Computed values

- 4H-silicon carbide, (B_C–Al_Si) defect complex, 4H polytype, charge -1, spin 1/2, on the hexagonal site of Si and the quasi-cubic site of C, about Cs symmetry, nucleus: Si with 3 C at 1.89 to 1.90 Å and 1 B at 1.91 Å, 1.91 Å from the atom with the most spin: HSE ∫(ρ↑ − ρ↓) dV over the atom's Voronoi cell 0.013 electrons, PAW-sphere s spin population of the atom -0.002 electrons, Np↑ − Np↓ in the atom's PAW sphere -0.004 electrons, d contribution to the site's PAW-sphere spin magnetisation 0.009 electrons